Compound; Space group; Method; Result
Co2Rh3Pd; Cmcm; r²SCAN; "first-neighbor distance r(Co–Rh) 2.54 Å; first-neighbor distance r(Co–Pd) 2.65 Å"
La2Cu2AsO2Te; P4mm; r²SCAN; "first-neighbor distance r(La–O) 2.35 Å; first-neighbor distance r(Cu–As) 2.43 Å; first-neighbor distance r(Cu–Te) 2.69 Å"